Calculated properties

Pd6NiCo2 in C2/m, monoclinic | r2SCAN meta-GGA | net magnetization 0.79 μB/atom
PtPd5Ca8 in I-4, tetragonal | r2SCAN meta-GGA | density of electronic states at ε_F 0.31 per eV per atom
RhKHF6 in P1, triclinic | r²SCAN shifted to the HSE06 gap | calculated absorption threshold measured from the band-gap energy 0.01 eV | lowest photon energy with direct absorption coefficient α_dir ≥ 10 μm⁻¹ 2.44 eV | direct absorption coefficient at 589 nm 0.00 per μm | ideal PCE at 0.5 μm absorber thickness (direct transitions only) 6.6 %
YNi3ZnAl in P2/m | r2SCAN meta-GGA | mean Bader basin volume V_Bader of Y 14.9 Å^3 | mean Bader basin volume V_Bader of Ni 16.1 Å^3 | mean Bader basin volume V_Bader of Zn 15.7 Å^3 | mean Bader basin volume V_Bader of Al 8.3 Å^3